First-principles data

Formula & Space group & Case & Functional & Remark & Result \\
\hline
Ag$_{3}$Ge$_{5}$P$_{6}$ & I$\bar{4}$3m, no. 217 & face: (1 1 0) & a search for surface states (r2SCAN) & may differ on a face or cut of like energy & calculated total in-gap energy width of surface states 0.66 eV \\
GaAlAsP & I212121 & face: (1 0 2) & a search for surface states (r2SCAN) & - & calculated total in-gap energy width of surface states 0.43 eV; calculated energy by which filled surface states extend into the bandgap 0.00 eV; calculated energy depth to which empty surface states extend into the bandgap 0.43 eV \\
CuInTeS & Cc, no. 9 & - & a search for surface states (r2SCAN) & may differ on a face or cut of like energy; a narrow gap among heavy atoms, without spin-orbit coupling & calculated total in-gap energy width of surface states 0.00 eV; calculated energy by which filled surface states extend into the bandgap 0.00 eV; calculated energy depth to which empty surface states extend into the bandgap 0.00 eV \\
ordered In$_{1.5}$Ga$_{0.5}$O$_{3}$ & R$\bar{3}$, no. 148 & face: (1 2 2) & a search for surface states (r2SCAN) & may differ on a face or cut of like energy & calculated total in-gap energy width of surface states 0.86 eV; calculated energy by which filled surface states extend into the bandgap 0.86 eV; calculated energy depth to which empty surface states extend into the bandgap 0.00 eV \\
stannite-type CuZn$_{2}$GaSe$_{4}$ & - & face: (1 1 0), atoms: as cut & a search for surface states (r2SCAN+rVV10) & - & calculated total in-gap energy width of surface states 0.60 eV; calculated energy by which filled surface states extend into the bandgap 0.21 eV; calculated energy depth to which empty surface states extend into the bandgap 0.39 eV \\
SrMg$_{2}$Sb$_{2}$ & P$\bar{3}$m1, no. 164 & face: (0 0 1) & a search for surface states (r2SCAN) & - & calculated total in-gap energy width of surface states 0.00 eV; calculated energy by which filled surface states extend into the bandgap 0.00 eV; calculated energy depth to which empty surface states extend into the bandgap 0.00 eV \\
Mg$_{3}$MoO$_{6}$ & R$\bar{3}$, no. 148 & - & a search for surface states (r2SCAN) & may differ on a face or cut of like energy & calculated total in-gap energy width of surface states 0.71 eV; calculated energy by which filled surface states extend into the bandgap 0.60 eV; calculated energy depth to which empty surface states extend into the bandgap 0.11 eV \\
CaV$_{2}$O$_{6}$ & C2/m, no. 12 & face: (2 0 -1), atoms: as cut & a search for surface states (r2SCAN) & - & calculated total in-gap energy width of surface states 0.52 eV; calculated energy by which filled surface states extend into the bandgap 0.52 eV; calculated energy depth to which empty surface states extend into the bandgap 0.00 eV \\